With r2SCAN with HSE06 band edges, we obtain for the point defect Fe_{Sc} in double perovskite Ca2ScSbO6 (in the growth limit that most favours this defect) (remark: further charges may be stable) a defect formation energy at the valence band maximum (q = +1) of -1.30 eV and a defect formation energy at the valence band maximum (q = 0) of 0.09 eV.

Calculations on Y on Ba's site in BaTiF6 in R-3m (in the growth that favours it most) with r2SCAN with HSE06 band edges (remark: further charges may be stable) yield a defect formation energy at the valence band maximum (q = 0) of 0.71 eV.